Calculated properties

When P trapped at a vacancy in Ta (Im-3m) is calculated with r2SCAN+rVV10 on rescaled r2SCAN geometries (remark: not checked against measurements), the log₁₀ cv for 50% P trapping at 100 °C (cv in vacancies per host atom) is -54.5, the log₁₀ cv for 50% P trapping at 400 °C (cv in vacancies per host atom) is -30.6 and the log₁₀ cv for 50% P trapping at 800 °C (cv in vacancies per host atom) is -19.5.
When P trapped at a vacancy of Ti in Ti2AlC (P63/mmc) is calculated with r2SCAN+rVV10 on rescaled r2SCAN geometries (remark: not checked against measurements; the lone vacancy reconstructs, with one Al atom moved from its own site to a site of Ti), the log₁₀ cv for 50% P trapping at 100 °C (cv in vacancies per host atom) is -40.7, the log₁₀ cv for 50% P trapping at 400 °C (cv in vacancies per host atom) is -23.1 and the log₁₀ cv for 50% P trapping at 800 °C (cv in vacancies per host atom) is -14.9.
When P at a vacancy trap on the Ti sublattice of titanium monosilicide (Pnma) is calculated with PBEsol on rescaled r2SCAN geometries (remark: not checked against measurements), the log₁₀ cv for 50% P trapping at 100 °C (cv in vacancies per host atom) is -40.3, the log₁₀ cv for 50% P trapping at 400 °C (cv in vacancies per host atom) is -22.5 and the log₁₀ cv for 50% P trapping at 800 °C (cv in vacancies per host atom) is -14.3.